Simulation summary

PuCaNa₂F₈ (space group #119) by r²SCAN => abs(m_spin) on Pu (SOC) 3.44 μ_B, total spin moment (SOC included) 3.85 μB per formula unit
Fe₂Na₃SbO₆ (space group #12) by r²SCAN+U => abs(m_spin) on Fe (SOC) 3.49 μ_B
CePaVO6 (space group P-31c) by r²SCAN => abs(m_spin) on Ce (SOC) 0.74 μ_B, abs(m_spin) on V (SOC) 0.94 μ_B, total spin moment (SOC included) 1.99 μB per formula unit
double perovskite ReCoBa₂O₆ by r²SCAN+U => abs(m_spin) on Co (SOC) 2.60 μ_B, abs(m_spin) on Re (SOC) 0.39 μ_B, total spin moment (SOC included) 2.04 μB per formula unit
IrRu₂Cr (space group #123) by r²SCAN => abs(m_spin) on Cr (SOC) 2.55 μ_B, abs(m_spin) on Ru (SOC) 0.77 μ_B, abs(m_spin) on Ir (SOC) 0.30 μ_B, total spin moment (SOC included) 0.81 μB per formula unit
Sn₆Fe₄Sc (space group #121) by r²SCAN => abs(m_spin) on Fe (SOC) 2.47 μ_B, total spin moment (SOC included) 8.98 μB per formula unit
FeTlO₂Br₂ (space group #25) by r²SCAN+U+rVV10 => abs(m_spin) on Fe (SOC) 3.89 μ_B
HgTaI6 (space group C2/m) by r²SCAN+rVV10 => abs(m_spin) on Ta (SOC) 0.38 μ_B
BiMnMg₁₄ (space group #38) by r²SCAN => abs(m_spin) on Mn (SOC) 4.34 μ_B
Ac2NpPuN6 (space group P21/c) by r²SCAN => abs(m_spin) on Np (SOC) 0.97 μ_B, abs(m_spin) on Pu (SOC) 1.85 μ_B, total spin moment (SOC included) 0.91 μB per formula unit
BiPd₉V₂ (space group #123) by r²SCAN => abs(m_spin) on V (SOC) 1.94 μ_B
MnAgCsTe₃ (space group #11) by r²SCAN+rVV10 => abs(m_spin) on Mn (SOC) 3.80 μ_B, total spin moment (SOC included) 3.19 μB per formula unit
PaCaTl₂Te₄ (space group #10) by r²SCAN+rVV10 => abs(m_spin) on Pa (SOC) 0.84 μ_B
HfMnAl5 (space group P4/mmm) by r²SCAN => abs(m_spin) on Mn (SOC) 2.28 μ_B
Au₃Cu₄YO₁₂ (space group #204) by r²SCAN => abs(m_spin) on Cu (SOC) 0.79 μ_B
Pu₂TlF₈ (space group #12) by r²SCAN+U => abs(m_spin) on Pu (SOC) 3.87 μ_B, total spin moment (SOC included) 8.68 μB per formula unit